DFT results

| formula | symmetry | theory | remark | ρ × λ parallel to the c axis [10⁻¹⁶ Ω m²] |
|---|---|---|---|---|
| TaTiVN3 | P-6, hexagonal | r2SCAN | - | 14.50 |
| Sr2NiCuAs2 | P-6m2, hexagonal | r2SCAN | doubtful: two programs disagree under PBEsol | 317.1 |
| Mg3Cu2In | P4/mmm, tetragonal | PBEsol | - | 10.25 |
| MgZr2Pd3 | P4/mmm | r2SCAN | - | 16.92 |
| Sc2AgGa | P4/mmm, tetragonal | r2SCAN | - | 12.45 |
| Pd3Al2 | I4/mmm, tetragonal | PBEsol | - | 15.28 |
| Zr4PtCu | I422, tetragonal | r2SCAN | - | 11.64 |
| MgScGe2 | P4/mmm, tetragonal | r2SCAN | - | 13.12 |